First-principles data

Calculations on TiIn2 [Cmmm, no. 65] with HSE06 (remark: doubtful: it includes the strain energy of another functional's geometry) yield a formation energy of -0.12 eV per atom. With MS-B86bl, we obtain for WAl5 [P6_322, no. 182] a density of states within about 0.4 eV of the Fermi level of 0.193 states/eV per atom. Calculations on Sc_Zr (6-fold site) in Zr10FeSb5 [C2, no. 5] (substitution level 1/20) with PBEsol+DMFT yield a largest lasting moment of a d shell in the paramagnet of 1.047 μB and a largest instantaneous moment of a d shell of 2.057 μB. With vdW-DF2, we obtain for the (101) surface of Co3PdNi2 [P4/mmm] (4.9 Å film) a work function of 4.85 eV. With PBEsol, we obtain for Y2C3N6 [C2/m, no. 12] a theoretical band gap of 2.36 eV. With HISS, we obtain for the (110) surface of Sc2ZrZn [P4/mmm] (4.5 Å film) a work function of 3.39 eV. With AM05, we obtain for V4MnIr5 [P4/mmm, no. 123] a density of states within about 0.4 eV of the Fermi level of 1.067 states/eV per atom and a spin polarisation near the Fermi level of 3.51 %. With r2SCAN+D3(BJ)-ATM, we obtain for the (110) surface of YScAuAg [F-43m] (4.9 Å film) a work function of 3.37 eV. With HSE06, we obtain for BaIrSnGe [P4/nmm] a theoretical band gap of 0.00 eV. With HSE03, we obtain for a (10-10)-oriented CsSnBi surface [P6_3mc, no. 186] (film thickness 7.9 Å) a theoretical band gap of 0.00 eV. Calculations on a 2D sheet of ScHCl [R-3m, no. 166] (layer count 1) with vdW-DF-C09 yield a theoretical band gap of 0.00 eV. With PBEsol, we obtain for Ti2Co3NiAl10 [Amm2, no. 38] a formation energy of -0.52 eV per atom. With rVV10, we obtain for VMn3Te8 [R-3m] a formation energy of -0.18 eV per atom. Calculations on a (11-20)-oriented Al4AsSb3 surface [P3m1, no. 156] (film thickness 10.6 Å) with r²SCAN yield a theoretical band gap of 1.43 eV. Calculations on a (10-10)-oriented delafossite copper(I) gallium oxide surface (film thickness 4.3 Å) with r²SCAN yield a surface energy of 2.01 J/m². Calculations on a (11-20)-oriented NaGeBiTe3 surface [P3m1, no. 156] (film thickness 4.3 Å) with HISS yield an electron affinity of 3.14 eV.